Calculated properties

- KCuCl$_4$ (I4/mcm), temperature: 300, bands: hse06, doping: 19: Boltzmann transport at a constant relaxation time (r2SCAN's bands fitted to HSE06's, with spin-orbit coupling) thermoelectric power from the band structure alone for 10¹⁹ electrons/cm³ at room temperature -429 μV/K, conductivity effective mass m*$_c$ for 10¹⁹ cm⁻³ n-type doping at room temperature 1.49 m₀, n-type complexity factor N$_v$*K* at room temperature and n = 10¹⁹ cm⁻³ 2.6, peak thermoelectric power factor (PF) for electrons at room temperature with a constant relaxation time of 10 fs 12.2 μW/(cm K²), (S²σ)_max for electron doping along the highest-PF axis (CRTA, τ = 10 fs, T = 300 K) 21.3 μW/(cm K²), best-to-worst-axis S²σ ratio at room temperature, at the electron concentration that maximises the best-axis S²σ 2.8
- Cd$_2$In$_3$ (I-43d): r²SCAN spectral bandwidth of optical hyperbolicity 0.00 eV, chroma 1, L* value 94, CIELAB a* 0.00, CIE 1976 colour parameter b* 1, lowest plasma energy E$_p$ over electric-field directions 4.35 eV
- Co$_3$Mn$_7$O$_{11}$ (P1): Boltzmann equation in r2SCAN+U relative contribution of phonon coherences to the lattice thermal conductivity at room temperature (BTE, r2SCAN+U) 20.97 %, average phonon linewidth-to-frequency ratio at room temperature from the Boltzmann transport equation with r2SCAN+U 4.01 %
- Zn$_{16}$Zr$_{15}$TiN$_{32}$ (P3m1): r²SCAN high-frequency dielectric constant ε$_∞$ 8.08, minimum optical phonon frequency at q = 0 81 cm^-1, max. Gamma-point phonon frequency (incl. LO/TO splitting) 735 cm^-1, mean polar phonon frequency 189 cm^-1
- Zr$_2$VCo$_2$ (Immm): revTPSS heat of formation -0.27 eV/atom
- Mg$_2$SnAs$_2$Se (I-4m2), temperature: 300: Boltzmann equation in r2SCAN directionally averaged lattice contribution to the thermal conductivity at room temperature (DFT, r2SCAN) 14.6 W/m-K, lowest directional κ$_L$ at room temperature (r2SCAN, phonon BTE) 9.17 W/m-K, κ$_{ph}$ anisotropy ratio (max/min, 300 K, r2SCAN-BTE) 1.88, average relative linewidth ⟨Γ/ω⟩ at room temperature from the r2SCAN phonon Boltzmann equation 0.69 %, off-diagonal share of the lattice thermal conductivity at room temperature from r2SCAN Boltzmann transport 0.44 %
- SiAs$_2$O$_7$ (P6$_3$/m): a calculation of effective masses (r2SCAN on HSE06's structure, without spin-orbit coupling) energy separation between the CBM and the opposite-spin conduction band edge 0.00 eV, energy separation to the next conduction band at the CBM 1.17 eV, smallest energy separation to the next band among states near the valence band maximum 0.00 eV, minimum eigenvalue of the hole effective-mass tensor 3.16 m₀, largest principal effective mass of holes 5.02 m₀, splitting between the spin-up and spin-down valence band maxima 0.00 eV
- Si$_2$Te$_3$ (silicon sesquitelluride) (P1), temperature: 300: Boltzmann equation in r2SCAN+rVV10 (remark: relaxed again to a b axis 6% shorter than its try's) κ$_l$,avg (300 K, phonon BTE, r2SCAN) 0.82 W/m-K, average relative linewidth ⟨Γ/ω⟩ at room temperature from the r2SCAN phonon Boltzmann equation 1.20 %, off-diagonal share of the lattice thermal conductivity at room temperature from r2SCAN Boltzmann transport 8.13 %